Calculations on a near-interface Si dangling bond backed by three N, Si3N4 on the polar faces of Al0.25Ga0.75N (5.1 Å into the amorphous Si3N4 from interface 2, the N face, (000-1), of Al0.25Ga0.75N against Si3N4, total charge 0, reaction: Si-H + H′2 → Si-H′ + HH′) with r2SCAN (remark: one path at one site in one model; the products have a lower arrangement; not checked against measurements) yield a barrier height for the reverse reaction of 0.56 eV and an energy of the final state relative to the initial state of 1.72 eV.